At the r²SCAN+rVV10 level, a wurtzite-phase Al0.67Sc0.33N(0001) layer between two nickel (111) contacts held at the same potential (8 cation planes thick, ordered alloy with zigzag chains of the rarer cation, fcc Ni strained to fit the film, abrupt single-domain model, at the interface that the polarization points toward) (remark: not checked against measurements) shows an areal density of contacts from the film's N to the electrode's Ni of 1.2 per nm², a shortest length of contacts from the film's N to the electrode's Ni of 2.31 Å, a mean length of contacts from the film's N to the electrode's Ni of 2.31 Å, an areal density of contacts from the film's Al to the electrode's Ni of 16.9 per nm², a shortest length of contacts from the film's Al to the electrode's Ni of 2.47 Å and a mean length of contacts from the film's Al to the electrode's Ni of 2.65 Å.